DFT results

crystal; theory; optical permittivity ε_opt; refractive index; birefringence; optical reflectivity at photon energies below Eg; αe [Å³ per formula unit]; measured
post-aragonite strontium carbonate; HSE06 hybrid DFT; 2.87; 1.69; 0.173; 0.066; 5.33; "SrCO3 (aragonite type, Pnma): refractive index = 1.62 (average over the principal directions); SrCO3 (strontianite, Pnma): size of the birefringence = 0.15 (single crystal, at 589 nm)"